DFT results

At the DFT (PBEsol) level, a two-dimensional structure of HfZrSe₂S₂ shows an avg. NN distance rNN of 2.580 Å, a thickness d from the bottommost to the topmost atom of 3.236 Å, an a-axis lattice constant of 3.668 Å, a unit cell dimension b of 6.343 Å, a mean nearest-neighbour (NN) distance of sulfur for a coordination number of 3 of 2.543 Å and a mean nearest-neighbour (NN) distance of selenium for a coordination number of 3 of 2.664 Å. According to DFT (PBEsol), WZ gallium monoarsenide(10-10) (13.8 Å slab) has an avg. NN distance rNN of 2.439 Å, a film thickness (nucleus to nucleus) of 12.11 Å and a shortest interatomic distance of 2.376 Å. According to DFT (PBEsol), LuOs₂Si₂(100) (space group #139) (4.1 Å slab) has an avg. NN distance rNN of 2.506 Å, a film thickness (nucleus to nucleus) of 2.912 Å and a shortest interatomic distance of 2.427 Å. According to DFT (PBEsol), α-trimagnesium dibismuthide(11-20) (space group #164) (9.3 Å slab) has an avg. NN distance rNN of 2.919 Å, a film thickness (nucleus to nucleus) of 7.530 Å and a shortest interatomic distance of 2.894 Å. At the DFT (PBE) level, the (11-20) surface of Mg2Sn2As3 (space group R3m) (8.1 Å film) shows an avg. NN distance rNN of 2.654 Å, a film thickness (nucleus to nucleus) of 7.553 Å and a shortest interatomic distance of 2.542 Å. According to DFT (PBEsol), a (110)-cut slab of MgTe (magnesium telluride) (approximately 12 Å thick, with Se on the outermost Te sites) has an avg. NN distance rNN of 2.732 Å, a thickness d from the bottommost to the topmost atom of 10.39 Å and a dNN between a substituted site and the rest of the film of 2.616 Å. According to DFT (PBE), B20 nickel monosilicide(110) (space group #198) (9.6 Å slab) has an avg. NN distance rNN of 2.318 Å, a film thickness (nucleus to nucleus) of 9.123 Å and a shortest interatomic distance of 2.271 Å. According to rVV10, a two-dimensional structure of ScBiSb₂Te₆ (space group #8) (2-layer stack) has an avg. NN distance rNN of 3.001 Å, a thickness d from the bottommost to the topmost atom of 17.85 Å and an average spacing between adjacent layers of 10.38 Å. According to DFT (PBEsol), ordered Sc₀.₅In₀.₅N(11-20) (space group #166) (4.9 Å slab) has an avg. NN distance rNN of 2.188 Å, a film thickness (nucleus to nucleus) of 3.316 Å and a shortest interatomic distance of 2.080 Å. According to PBE+D3(BJ), a two-dimensional structure of Hf₄SeS₃Te₄ (space group #156) (1 ML) has an avg. NN distance rNN of 2.661 Å, a thickness d from the bottommost to the topmost atom of 3.426 Å and an a-axis lattice constant of 7.538 Å. According to DFT (PBEsol), BaSrZnAs₂(11-20) (space group #156) (4.4 Å slab) has an avg. NN distance rNN of 2.719 Å, a film thickness (nucleus to nucleus) of 2.953 Å and a shortest interatomic distance of 2.513 Å. According to DFT (PBEsol), TiGeSb(100) (space group #129) (3.7 Å slab) has an avg. NN distance rNN of 2.622 Å, a film thickness (nucleus to nucleus) of 2.083 Å and a shortest interatomic distance of 2.541 Å. According to DFT (PBEsol), CoPtAl₂(010) (space group #26) (20.6 Å slab) has an avg. NN distance rNN of 2.429 Å, a film thickness (nucleus to nucleus) of 19.40 Å and a shortest interatomic distance of 2.350 Å. At the DFT (PBEsol) level, the (11-20) surface of InScZnO4 (space group R3m) (3.4 Å film) shows an avg. NN distance rNN of 1.956 Å, a film thickness (nucleus to nucleus) of 2.558 Å and a shortest interatomic distance of 1.890 Å. At the DFT (PBEsol) level, WCoCuAl(110) (space group #99) (7.9 Å slab) shows an avg. NN distance rNN of 2.441 Å, a film thickness (nucleus to nucleus) of 6.420 Å and a shortest interatomic distance of 2.360 Å. According to DFT (PBEsol), the (11-20) surface of Pd2AuSn2 (space group P3m1) (8.9 Å film) has an avg. NN distance rNN of 2.679 Å, a film thickness (nucleus to nucleus) of 6.987 Å and a shortest interatomic distance of 2.572 Å.